DFT results

At the transition-state theory on optB88-vdW//r2SCAN+rVV10 level, the reaction HfCp(NMe2)3 → Hf(C5H5)(NMe2)2* + NMe2* (HfCp(NMe2)3 = (cyclopentadienyl)tris(dimethylamido)hafnium) at a full inhibitor layer of acetic acid (bound by AcOH → C2H3O2* + ½ H2; 7.4 per nm²) on clean W(110) surface (1.48 nm² supercell, gas pressure 10 Pa) (remark: not checked against measurements; from a constrained structure, not a true saddle; the final products' energy is unknown; the inhibitors move aside, over an unknown barrier; with estimated vibrations) shows a log10 of the net rate per site in s⁻¹, ignoring competing reactions (150 °C) of -92.8, a log10 of the net rate per site in s⁻¹, ignoring competing reactions (250 °C) of -76.4 and a log10 of the net rate per site in s⁻¹, ignoring competing reactions (350 °C) of -65.2.
According to LAK on r2SCAN geometries, a Zn atom (bonded to 4 O; 3.70 Å from the defect) at an O vacancy (charge 0; the missing O was bonded to 4 Zn; nearest metals Zn at 1.5 Å, Zn at 1.9 Å, Zn at 2.2 Å, Zn at 2.3 Å and Zn at 3.3 Å) in a-InZnO (In:Zn = 1:3) (remark: such values missed their lab check; a learned potential made the glass; includes a lasting rearrangement of the glass; the sign means little, as η is near 1) has a quadrupole coupling C_Q of ⁶⁷Zn of 22.6 MHz.
According to LAK on r2SCAN geometries, an O atom (bonded to 1 In and 2 Ga; 1.73 Å from the defect) at interstitial H (charge +1; as a hydroxyl; nearest metals Ga at 2.4 Å, Zn at 2.6 Å, Ga at 2.6 Å, In at 2.7 Å and In at 2.7 Å) in amorphous InGaZnO4 (cooled at 270 K/ps) (remark: such values missed their lab check; a learned potential made the glass) has a quadrupole coupling C_Q of ¹⁷O of 3.62 MHz.
At the r2SCAN-D4//ωB97X-D3(BJ) level, the gas-phase EI fragmentation pathway TiF(OH) + e⁻ → [TiF]⁺ + OH + 2e⁻ (remark: not checked against measurements) shows a thermochemical threshold energy at 0 K of 12.31 eV.
According to r2SCAN+rVV10, an unsupported (110) nanosheet comprising 8 cationic layers of orthorhombic Pca21-Hf$_{0.5}$Zr$_{0.5}$O$_2$ (spontaneous polarization along c, Hf/Zr/Hf/Zr plane sequence, top and bottom surfaces each with 1 HF added per 37 Å²) (remark: not checked against measurements) has an effective coordination number in cation layer 1 (counted from the surface, mean of both faces) of 5.9, an effective coordination number in cation layer 2 (counted from the surface, mean of both faces) of 6.5, an effective coordination number in cation layer 3 (counted from the surface, mean of both faces) of 6.8 and an effective coordination number in cation layer 4 (counted from the surface, mean of both faces) of 6.8.
At the r2SCAN + spin-orbit coupling + a Boltzmann size-effect model level, ε-Cu$_3$Sn (Pmmn, #59) (orientation-averaged, single crystal, fully diffuse surfaces, a < b) (remark: not checked against measurements; its bulk resistivity comes from a calculation that missed its lab check) shows a thin-film resistivity at 295 K (5 nm thick) of 15.3 μΩ cm, a thin-film resistivity at 295 K (10 nm thick) of 11.0 μΩ cm, a thin-film resistivity at 295 K (20 nm thick) of 8.64 μΩ cm and a thin-film resistivity at 295 K (50 nm thick) of 7.17 μΩ cm.
At the RPBE//rev-vdW-DF2 level, the reaction Rh(MeCp)(chd)* + H* → Rh(chd)* + MeCpH* on Rh(111) (MeCpH: 1-methylcyclopentadiene, chd: 1,3-cyclohexadiene) (remark: this method puts whole depositions too far uphill) shows a reaction energy (each species adsorbed separately) of -1.17 eV.
At the r2SCAN + a Boltzmann size-effect model level, tetragonal CaPd$_2$P$_2$ (I4/mmm, #139) ((100)-oriented single crystal, current direction [010], completely diffuse boundary scattering at the surfaces) (remark: not checked against measurements; its bulk resistivity comes from a calculation that missed its lab check) shows a square-wire resistivity at 295 K (5 nm wide) of 66.1 μΩ cm, a square-wire resistivity at 295 K (10 nm wide) of 48.8 μΩ cm and a square-wire resistivity at 295 K (20 nm wide) of 39.7 μΩ cm.